compound  space group  system  theory  remark  result
SiO2 on the polar faces of 4H-SiC (model 4)  -  Si atom (bonded to 4 O at 1.61 to 1.64 Å; 4.2 Å from the defect's centre; 2.5 Å into the amorphous SiO2 from the interface at the Si face (0001) of 4H-SiC) at a regular C-C bond with added F (charge +1; 0.2 Å into the 4H-SiC from the interface at the Si face (0001) of 4H-SiC) in a stack  HSE06  one small model of the interface; the passivant doesn't stay bonded at the defect; a bond of the stack has broken; the named bond stays whole, and another breaks  ground-state intrinsic atomic orbital (IAO) charge on the silicon atom 1.84 e
gaseous SiOCl  -  name: chlorooxosilicon  binary-encounter-Bethe (BEB) theory on G0W0 levels//ωB97X-D3(BJ)  not checked against measurements  σ_ion (total, electron impact, 12 eV) 0.106 Å²; σ_ion (total, electron impact, 15 eV) 0.923 Å²; σ_ion (total, electron impact, 20 eV) 2.77 Å²; σ_ion (total, electron impact, 30 eV) 5.28 Å²; σ_ion (total, electron impact, 50 eV) 7.36 Å²; σ_ion (total, electron impact, 70 eV) 7.80 Å²
Cu  Fm-3m, no. 225  substitutional Ta-F pair (both on Cu sites), supercell of 108 sites, pair 4.18 Å apart on sites 3.57 Å apart, no host atom adjacent to both  r2SCAN  -  nearest F–Cu separation 2.22 Å; off-center displacement of F 0.60 Å
zinc-blende GaP  F-43m, no. 216  P_Ga center, charge +1, spin 1/2, about C3v symmetry, nucleus: P with 1 P at 2.25 Å and 3 Ga at 2.39 to 2.43 Å, 3.92 Å from the atom with the most spin, mean of 3 alike  r2SCAN on HSE06 geometries  the isotropic part lacks core polarization  ³¹P isotropic hyperfine interaction a_iso 59.2 MHz; anisotropic part of the ³¹P hyperfine tensor, (A∥ − a_iso)/2 17.0 MHz
amorphous In-Ga oxide (In:Ga = 2:1)  -  In atom (neighbours O at 2.09, 2.16, 2.16, 2.30 and 2.33 Å; H at 1.80 Å; nearest metal Ga at 3.06 Å; 1.8 Å from the defect) at an O vacancy holding one H (charge -1; as H on metal; the missing O was bonded to 2 In and 2 Ga; nearest metals In at 1.9 Å, Ga at 2.1 Å, In at 2.2 Å, Ga at 2.3 Å and Ga at 3.4 Å)  r2SCAN  not checked against measurements; a learned potential made the glass; it may ionize in a larger cell; metals trap two of the electrons, and in HSE06 such forms are almost never as stable as charge +1; includes a lasting rearrangement of the glass; without the cell's charged background, about 0.2 eV higher per unit of positive charge; with the core hole its sign may differ  In 1s binding energy shift in the initial-state approximation, relative to the In mean in the pristine film -0.24 eV; change in the atom's initial-state In 1s binding energy on introducing the defect 0.20 eV
gas-phase abstraction Al(CH3CH(CH3)O)(CH3)2 + F → Al(CH3CH(CH3)O)(CH2)(CH3) + HF  -  -  PW6B95-D3(BJ)//ωB97X-D3(BJ)  -  heat of reaction ΔH at 298 K -145.8 kJ mol⁻¹
a-Ga-Zn-O (cation ratio Ga:Zn = 1:5)  -  Ga atom (bonded to 4 O; 2.92 Å from the defect) at interstitial H (charge +1; as a hydroxyl; nearest metals Zn at 2.3 Å, Zn at 2.3 Å, Zn at 2.4 Å, Zn at 2.6 Å and Zn at 2.9 Å)  LAK on r2SCAN geometries  such values missed their lab check; a learned potential made the glass  nuclear quadrupole coupling constant C_Q of ⁷¹Ga 15.4 MHz
2H-AlN  -  S_N center, q = +1  r2SCAN + T-matrix  not checked against measurements; the defect's scattering is probably a little low; a charged defect's resonance can depend on the cell's size  frequency of the lowest phonon-scattering resonance, sharp or broad, determined from scattering phase shifts 5.3 THz
a-In-Ga-O (cation ratio In:Ga = 1:5)  -  Ga atom (bonded to 5 O; 3.59 Å from the defect) at interstitial H (charge -1; as H on metal; nearest metals Ga at 1.6 Å, In at 2.3 Å, Ga at 3.0 Å, In at 3.1 Å and Ga at 3.2 Å)  r2SCAN  not checked against measurements; a learned potential made the glass; usually not the lowest form at this charge; without the cell's charged background, about 0.2 eV higher per unit of positive charge; with the core hole its sign may differ  Ga 1s binding energy shift in the initial-state approximation, relative to the Ga mean in the pristine film -0.18 eV; change in the atom's initial-state Ga 1s binding energy on introducing the defect 0.01 eV
intermediate in the gas-phase ligand-exchange reaction Ta(CH3)2Br3 + Al(CH3)3 → Ta(CH3)3Br2 + Al(CH3)2Br  -  on the singlet surface, new bonds made with the old ones still present  PW6B95-D3(BJ)//ωB97X-D3(BJ)  not checked against measurements  298 K enthalpy referenced to the isolated reactants -37.9 kJ mol⁻¹
Cl on O's site in amorphous Ga-Zn oxide (Ga:Zn = 5:1)  -  at an O site originally bonded to Ga at 1.79 Å, Ga at 1.88 Å, Ga at 1.91 Å, Fermi level at the conduction band minimum, against ½Cl2 and ½O2  HSE06 (relaxed in HSE06)  a learned potential made the glass; not checked against measurements; one site in one model  E_f (q = +1) 3.49 eV
gas-phase dissociative ionization e⁻ + NbCl4(NEtMe) → NbCl4⁺ + NEtMe + 2 e⁻  -  -  ωB97M-V//ωB97X-D3(BJ)  not checked against measurements  thermochemical onset at 0 K 10.29 eV
Ge-doped 2H-MoS2 (P63/mmc) with 2.08% of S sites substituted (7.7×10²⁰ cm⁻³)  -  layered bulk, neutral dopants in a periodic supercell, undoped r2SCAN+rVV10 lattice parameters, without SOC  r2SCAN on r2SCAN+rVV10 geometries  not checked against measurements; the valence band edge is ill-defined  calculated average energy of the dopant-induced band in the gap above Ev 0.10 eV; calculated lower edge of the in-gap impurity band relative to the VBM 0.01 eV; calculated upper edge of the in-gap impurity band relative to the VBM 0.29 eV; filling fraction of the dopant-induced band in the gap 0.0 %; Ge contribution to the impurity band in the band gap 24 %; in-gap IB weight on the NN atoms of Ge 22 %
rock-salt MgO  -  (Ti_Mg–Ga_Mg) defect complex, charge -1, spin 1, about C2v symmetry, nucleus: O with 5 Mg at 2.05 to 2.15 Å and 1 Ga at 2.18 Å, 4.56 Å from the atom with the most spin, mean of 2 alike  HSE06  -  p-projected spin magnetization within the atom's PAW sphere -0.006 electrons
the reaction MoCp2Cl2* → MoCpCl2* + (Cp)* on Mo(110) precovered with 14.3 Zn per nm²  -  1.75 nm² cell  harmonic transition-state theory on RPBE//rev-vdW-DF2  the path may rise further; only an estimate, as no saddle converged; may be too fast, as any rise to the separated fragments isn't counted  log10 of the forward rate coefficient in s⁻¹ at 200 °C -4.7; log10 of the forward rate coefficient in s⁻¹ at 300 °C -1.5; log10 of the forward rate coefficient in s⁻¹ at 400 °C 0.7; log10 γ at 300 °C, γ = reaction probability per gas-surface collision -18.9
quartz (SiO2)  P3221, no. 154  (O_i–Zr_Si) defect complex, total spin moment of 1 μB in the -1 charge state and 0 μB in the -2 charge state, with a metastable structure in the -2 charge state  r2SCAN  such energies were too low in their lab check  photon energy of vertical emission on electron capture at charge -1, if radiative 0.72 eV; vertical photoionization energy for electron emission from charge state -2 4.78 eV; classical (Franck-Condon) emission energy for radiative hole capture at charge -2 1.83 eV; optical ionization energy (vertical) for hole detrapping from charge -1 5.88 eV
P42/nmc tetragonal Hf0.75Zr0.25O2 containing 3.12% silicon on the metal sites  -  zero stress, one Hf23Zr8SiO64 special quasirandom structure (SQS)  r2SCAN+rVV10  the tetragonal cell is distorted, and is tetragonal only on average; the atoms moved further after the cell was relaxed, which leaves some stress  volumetric mass density 9.247 g cm⁻³; effective polar phonon wavenumber 220 cm-1
c-In2O3  -  (O_i–H_i) defect complex, total spin moment of 1 μB in the +2 charge state and 0 μB in the +1 charge state, with a metastable structure in the +2 charge state  HSE06  the pair isn't bound at some charges; from an extrapolated curve; such values missed their lab check  ΔE_rel at q = +2, initial geometry q = +1 1.24 eV; dimensionless Huang–Rhys coupling constant S for the defect relaxing in charge state +2 from its charge +1 geometry 36
Sr adatom on freestanding 1H-MoS2 (monolayer) with one Mo atom substituted by Nb  -  adsorbed state, 81-atom supercell of the sheet  HSE06+rVV10 on r2SCAN+rVV10 geometries  the spin state depends on the k-mesh  top filled electronic level, measured from the vacuum level on the side where the atom sits -3.15 eV; LUMO energy referenced to vacuum at the atom-bearing face -2.87 eV
second transition state in the aqueous cleavage of the Ge-Ge bond of Ge(GeH3)(OH)2-GeH3 (a cluster model of germanium) by F⁻  -  1 further explicit water, etchant at 1 mol/L, associative path; at this point: Ge-Ge breaks  ωB97M-V/SMD//B3LYP-D4  -  Ge–Ge(leaving group) Wiberg bond index 0.11; IAO charge on the central Ge atom 1.36 e; IAO-derived partial atomic charge on the Ge being displaced -0.38 e
a-In–Ga–Zn–O with cation ratio In:Ga:Zn = 3:2:1  -  O atom (bonded to 3 In; 3.08 Å from the defect) at an O vacancy (charge 0; the missing O was bonded to 4 In; nearest metals In at 1.7 Å, In at 2.1 Å, In at 2.1 Å, In at 2.3 Å and Ga at 3.3 Å)  r2SCAN  such values missed their lab check; a learned potential made the glass  ¹⁷O NMR quadrupolar coupling parameter C_Q 5.88 MHz; ηQ 0.47
monoclinic ZrO2  P21/c  Cl on O's site next to Ga on Zr's site, charge -1, spin 1/2, on the O site with 3 Zr at a mean 2.09 Å, about C1 symmetry, nucleus: Zr with 7 O at 2.07 to 2.27 Å, 3.18 Å from the atom with the most spin  r2SCAN on HSE06 geometries  not checked against measurements; this charge is never the stable one  e²qQ/h (⁹¹Zr) -11.6 MHz
beta-Si3N4  -  Re_Si center, charge +1, spin 1, about Cs symmetry, nucleus: Re with 4 N at 1.85 to 1.94 Å, part of the defect and with the most spin  PBEsol on HSE06 geometries  transition-metal guests' couplings missed their lab check; the orbital term is left out, and may be large  anisotropic ¹⁸⁷Re hyperfine constant b (A∥ = a + 2b) 68.4 MHz
Si2CN4  Aea2, no. 41  Zn_C center  DD-RSH-CAM  the carriers may be the host's own; a charge may not be stable  maximum stable charge state, q_max 3 e
P occupying a lattice site of Si with additional H near the interface between a film of Si4O5N2 and its Si(001) substrate  -  located in Si, interface 1 at a distance of 7.7 Å  r2SCAN  one site in one model; not checked against measurements  dissociation energy to release a free H atom with the Fermi level at midgap of Si (positive if bound) 1.32 eV; binding energy relative to an isolated H atom with the Fermi level at the Si conduction band minimum (positive = bound) 1.70 eV
amorphous In-Ga-Zn oxide (In:Ga:Zn = 1:1:4)  -  Ga atom (bonded to 4 O; 3.90 Å from the defect) at an O vacancy holding two H (charge +2; as one H on metal and a hydroxyl; the missing O was bonded to 1 In, 1 Ga and 2 Zn; nearest metals Ga at 1.9 Å, Zn at 2.0 Å, In at 2.6 Å, Ga at 3.3 Å and Zn at 3.5 Å)  LAK on r2SCAN geometries  such values missed their lab check; a learned potential made the glass; the structure isn't a minimum in HSE06  nuclear quadrupole coupling constant C_Q of ⁷¹Ga -14.8 MHz
Hf  P63/mmc  Mg migration by the vacancy mechanism, on Hf's site, paired with a vacancy of Hf  PBEsol on r2SCAN geometries  the same calculation in r2SCAN missed its lab check on differences between solutes  intrinsic diffusion activation energy (equilibrium vacancies) 3.22 eV; extrinsic diffusion activation energy (fixed vacancy concentration) 0.87 eV
the reaction CH2CHCH(CH2)O* → CH2CHCHCH2* + O* on Ir(100)  -  -  harmonic transition-state theory on RPBE//rev-vdW-DF2  -  log10 of the forward rate coefficient in s⁻¹ at 200 °C 7.1; log10 of the forward rate coefficient in s⁻¹ at 300 °C 8.3; log10 of the forward rate coefficient in s⁻¹ at 400 °C 9.1; log10 of the reverse reaction rate per site in s⁻¹ at unit coverages and 300 °C 1.0
HfC  Fm-3m, no. 225  vacancy-mediated osmium diffusion, replacing hafnium, with a hafnium-site vacancy as its partner  optB86b-vdW on r2SCAN geometries  not checked against measurements  impurity–vacancy binding energy (positive if attractive) 1.37 eV
a-In–Ga–Zn–O with cation ratio In:Ga:Zn = 2:3:1  -  O atom (bonded to 1 In and 2 Ga; 3.60 Å from the defect) at an O vacancy (charge +2; the missing O was bonded to 1 In and 2 Ga; nearest metals In at 2.0 Å, Ga at 2.3 Å, Ga at 2.5 Å, Ga at 3.5 Å and Ga at 3.7 Å)  LAK on r2SCAN geometries  such values missed their lab check; a learned potential made the glass; includes a lasting rearrangement of the glass  ¹⁷O NMR quadrupolar coupling parameter C_Q 3.95 MHz
amorphous In-Ga-Zn oxide (In:Ga:Zn = 3:1:2)  -  O atom (neighbours Zn at 1.89 Å (which has 4 O), Zn at 1.91 Å (5 O), In at 2.10 Å (6 O); 3.59 Å from the defect) at an O vacancy with one H 3.3 Å away (charge -1; as H on metal; the missing O was bonded to 3 In and 1 Zn; the metals nearest to the vacant site are In at 1.7 Å, In at 2.1 Å, In at 2.5 Å, In at 2.7 Å and Zn at 3.7 Å)  r2SCAN  such values missed their lab check; a learned potential made the glass; it may ionize in a larger cell; metals trap two of the electrons, and in HSE06 such forms are almost never as stable as charge +1  ¹⁷O NMR quadrupolar coupling parameter C_Q 3.54 MHz; ηQ 0.51
cubic ZnS  -  Cr_Zn center, global-minimum configuration found for each charge state  HSE06  not checked against measurements  defect relaxation volume in charge state -1 at EF = E_VBM 3.6 Å^3; relaxation volume (charge state -1, electron reservoir at the CBM) -6.5 Å^3; change in formation energy per unit tensile biaxial strain in the (001) plane for charge state -1 with the Fermi level at the valence band maximum -14 meV/%; ∂E_form/∂ε for [110] uniaxial loading with free lateral relaxation, tensile strain positive, charge -1, Fermi energy at the VBM -7 meV/%